Simulation summary

Task: estimate the r2SCAN+rVV10 result for orthorhombic strontium stannate(121) (Pnma).
Answer: surface energy 1.60 J/m2

Task: estimate the DFT-HSE06 result for monoclinic ZnCu2SiTe2S2 (C2).
Answer: formation energy -0.47 eV/atom

Task: estimate the DFT-HSE06 result for YAlO3 (P63cm).
Answer: formation energy -3.39 eV/atom
Measurements on YAlO3 (perovskite, Pnma) find a formation enthalpy of -1813.4 kJ/mol (298 K).

Task: estimate the r2SCAN+U+rVV10 result for monoclinic Fe7Ca2O11(10-2) (C2/m).
Answer: surface energy 1.33 J/m2

Q: What does r2SCAN+rVV10 give for tetragonal ordered InSb0.75As0.25 (I-42m)?
A: The volume is 32.9 Å³/atom.

Q: What does r2SCAN+rVV10 give for tetragonal Hf3Si(210) (P4_2/n)?
A: The work function is 3.88 eV.

Task: estimate the DFT-HSE06 result for hexagonal SrSi4O9 (P-6c2).
Answer: theoretical least direct gap 6.58 eV

Q: What does DFT-r2SCAN give for Pt3B2 (R-3c)?
A: The elongation of the equilibrium shape is 1, the flatness of the equilibrium shape is 1.11, the mean surface energy of the equilibrium shape is 1.454 J/m², the formation energy of a 5 nm particle is -0.105 eV per atom and the sphericity of the equilibrium shape is 0.94.

Task: estimate the DFT-r2SCAN result for triclinic Sn2Co3Si (P1).
Answer: formation energy 0.11 eV/atom

Q: What does DFT-r2SCAN give for orthorhombic ordered Rb2Hg0.875Zn0.125F4(201) (Pmmm)?
A: The surface energy is 0.29 J/m2.

Task: estimate the r2SCANh result for rhombohedral ordered Hg0.125Zn0.875O2 (R-3).
Answer: theoretical band gap 3.24 eV

Q: What does r2SCAN+rVV10 give for sphalerite-type cadmium selenide?
A: The binding energy of a hydrogen-like donor is 13.6 meV, the orbital radius of a hydrogen-like donor is 53.4 Å and the static permittivity that screens a point charge is 9.9.

Q: What does DFT-HSE06 give for rhombohedral WY6O12 (R-3)?
A: The least vertical distance from the electrons' band to the next, near its edge, in HSE06, up to 5 eV is 0.08 eV.

Q: What does DFT-r2SCAN give for orthorhombic HgNaAsO4 (Cmcm)?
A: The energy to give off O2 is 1.85 eV per molecule and the mass that the first step gives off as O2 is 2.2 %.

Task: estimate the an estimate of Ce³⁺'s light (r2SCAN+U ΔSCF and a learned potential's force constants) result for cubic gadolinium hafnate (Gd2Hf2O7) (Fd-3m).
Answer: estimated Stokes shift of Ce³⁺ 0.17 eV and estimated width of each of Ce³⁺'s two emission bands at 300 K 166 meV

Q: What does r2SCAN+rVV10 give for Ba2ZnIn3 (Cm)?
A: The shear modulus is 24 GPa and the Young's modulus is 58 GPa.

Task: estimate the DFT-r2SCAN result for tetragonal CuHfGeAs(112) (P4/nmm).
Answer: work function 4.43 eV

Task: estimate the r2SCAN+rVV10 result for tetragonal InSrP (P4/nmm).
Answer: density 4.52 g/cm³, energy above competing phases 53 meV/atom, cohesive energy 3.59 eV/atom and states at Fermi level 0.21 per eV per atom

Task: estimate the r2SCAN+U result for tetragonal V7TiBa24O40 (I-4m2).
Answer: volume 17.5 Å³/atom

Q: What does DFT-HSE06 give for monoclinic BaGeS3 (P2_1/c)?
A: The theoretical band gap is 3.46 eV.

Q: What does DFT-r2SCAN give for Ga4TiO8 (C2/m) (remark: without LO-TO splitting)?
A: The highest zone-center phonon frequency is 801 cm-1.

Q: What does r2SCAN+rVV10 give for monoclinic ScLuO2I2 (C2/m)?
A: The formation energy is -2.88 eV/atom.

Task: estimate the DFT-r2SCAN result for orthorhombic ZnPt3Tb4 (Pmm2).
Answer: bulk modulus 97 GPa

Task: estimate the DFT-r2SCAN result for tetragonal Al4Cu8La (I4/mmm).
Answer: volume 14.4 Å³/atom

Task: estimate the QSGW result for monoclinic Cd2HgTe3 (Cc).
Answer: least direct gap by QSGW 1.36 eV

Q: What does the study of doping limits (r2SCAN, against HSE06's band edges) give for tetragonal ordered Mg0.75Hg0.25Te (I-42m)?
A: The p-type doping limit above the valence-band top is 0.28 eV, the n-type doping limit below the conduction-band bottom is 0.23 eV and the lower doping limit is 0.23 eV.

Task: estimate the DFT-r2SCAN result for tetragonal Cu4CeSi3(102) (P4/mmm).
Answer: adsorption energy of H by r2SCAN -0.485 eV, adsorption energy of CO by r2SCAN -1.12 eV and adsorption energy of H less that of CO by r2SCAN 0.64 eV

Task: estimate the r2SCAN+rVV10 result for cubic Mg3CaO4(310) (Pm-3m).
Answer: surface energy 1.28 J/m2

Q: What does r2SCAN+D4 give for tetragonal HgAs2 (I4_122)?
A: The density is 7.61 g/cm³, the energy above competing phases is 32 meV/atom and the states at Fermi level is 0.11 per eV per atom.

Q: What does DFT-r2SCAN give for tetragonal InRbTe2 (I4/mcm)?
A: The energy of the cheapest swap of two unlike atoms is 3.04 eV.

Q: What does r2SCAN+rVV10 give for Ba4O3 (R-3m)?
A: The volume is 25.8 Å³/atom.

Q: What does r2SCAN+rVV10 give for monoclinic SrP3 (C2/m)?
A: The density is 3.39 g/cm³, the energy above competing phases is -44 meV/atom and the cohesive energy is 3.94 eV/atom.